Simulation summary

When NO adsorbed on the Rh(100) surface is calculated with rev-vdW-DF2, the shortest adsorbate-to-substrate N–Rh bond distance is 1.94 Å and the N-O bond length of the adsorbed species is 1.19 Å.